Compound	Space group	System	Method	Result
fcc palladium	-	-	DFT-PBEsol	electronic density of states near the Fermi level (within about 0.4 eV) 1.771 states/eV per atom
Mg₅AgSn₄	P4/mmm, #123	neutral hydrogen interstitial (Hᵢ), supercell size: 40 atoms	r2SCAN+SOC	electronic density of states near the Fermi level (within about 0.4 eV) 0.382 states/eV per atom
Y₃ScIn₄	P4/mmm, #123	neutral yttrium vacancy (V_Y) (14-fold site), supercell size: 32 atoms	DFT-r2SCAN	electronic density of states near the Fermi level (within about 0.4 eV) 0.604 states/eV per atom
Ni₅AuAgIn₅	Cm, #8	-	DFT-HSE06	electronic density of states near the Fermi level (within about 0.4 eV) 0.333 states/eV per atom
MAX-phase Mo₂GaC	-	tungsten dopant on a molybdenum site (W_Mo), 1-in-16 replacement	rMS-RPBEl	electronic density of states near the Fermi level (within about 0.4 eV) 0.567 states/eV per atom
TiHf₄NbC₆	P3m1, #156	neutral carbon vacancy (V_C) (site 4 of 6), supercell size: 48 atoms	r2SCAN+SOC	electronic density of states near the Fermi level (within about 0.4 eV) 0.204 states/eV per atom
SrHfP₂	R3m, #160	neutral strontium vacancy (V_Sr), supercell size: 28 atoms	r2SCAN+rVV10+SOC	electronic density of states near the Fermi level (within about 0.4 eV) 0.230 states/eV per atom
RbDyO₂	R3̄m, #166	lanthanum dopant on a dysprosium site (La_Dy), 1-in-7 replacement	DFT-PBEsol	electronic density of states near the Fermi level (within about 0.4 eV) 0.958 states/eV per atom; spin polarization around the Fermi energy -100 %; total magnetization of the cell 30 μB; largest local magnetic moment (spin contribution) 4.827 μB
Ta3MoVSe10	R3m	neutral Mo-on-Se antisite (site 9 of 10), 45-atom cell	DFT-r2SCAN	electronic density of states near the Fermi level (within about 0.4 eV) 0.326 states/eV per atom; spin polarization around the Fermi energy -3.39 %; total magnetization of the cell 7.86 μB; largest local magnetic moment (spin contribution) 1.209 μB
BaZn2GeSi	I4mm	neutral Si-on-Zn antisite, 25-atom cell	DFT-HSE06	electronic density of states near the Fermi level (within about 0.4 eV) 0.222 states/eV per atom
Zr₄GeSi	P4/mcc, #124	neutral krypton interstitial (Krᵢ), supercell size: 24 atoms	WC	electronic density of states near the Fermi level (within about 0.4 eV) 0.562 states/eV per atom
Ba₅Ga₅Sn	P6̄m2, #187	silicon dopant on a gallium site (Si_Ga) (3-fold site), 1-in-20 replacement	DFT-r2SCAN	electronic density of states near the Fermi level (within about 0.4 eV) 0.323 states/eV per atom
SrMoNiP₂	I4̄m2, #119	neutral strontium vacancy (V_Sr), supercell size: 25 atoms	TM	electronic density of states near the Fermi level (within about 0.4 eV) 0.533 states/eV per atom
In₆AlP₃As₄	Cm, #8	tin dopant on an arsenic site (Sn_As) (site 4 of 4), 1-in-12 replacement	HSE12s	electronic density of states near the Fermi level (within about 0.4 eV) 0.350 states/eV per atom
Ta₄CoP	P4/mcc, #124	-	BLYP	electronic density of states near the Fermi level (within about 0.4 eV) 0.755 states/eV per atom
Zr₂Ti₃NbN₆	Pmm2, #25	neutral zirconium vacancy (V_Zr) (site 2 of 2), supercell size: 48 atoms	DFT-r2SCAN	electronic density of states near the Fermi level (within about 0.4 eV) 0.389 states/eV per atom
T′-La2CuO4	I4/mmm	-	DFT-PBEsol	electronic density of states near the Fermi level (within about 0.4 eV) 0.265 states/eV per atom
Sr₂Zn₂GeSn	P6̄m2, #187	-	DFT-r2SCAN	electronic density of states near the Fermi level (within about 0.4 eV) 0.257 states/eV per atom
Nb₅Se₄	I4/m, #87	calcium dopant on a niobium site (Ca_Nb) (12-fold site), 1-in-15 replacement	DFT (LDA)	electronic density of states near the Fermi level (within about 0.4 eV) 0.581 states/eV per atom
Sn3Ge2SiC2	Pm	-	DFT-HSE06	electronic density of states near the Fermi level (within about 0.4 eV) 0.159 states/eV per atom
Au4Al	I4/m	-	DFT (LDA)	electronic density of states near the Fermi level (within about 0.4 eV) 0.279 states/eV per atom
Mg₆Sb₂N	Fm3̄m, #225	-	DFT (LDA)	electronic density of states near the Fermi level (within about 0.4 eV) 0.415 states/eV per atom
InGa₅N₅As	Cm, #8	neutral nitrogen vacancy (V_N) (site 4 of 5), supercell size: 36 atoms	SG4	electronic density of states near the Fermi level (within about 0.4 eV) 0.115 states/eV per atom
YHfGe	P4/nmm, #129	scandium dopant on a hafnium site (Sc_Hf), 1-in-8 replacement	mBEEF	electronic density of states near the Fermi level (within about 0.4 eV) 0.720 states/eV per atom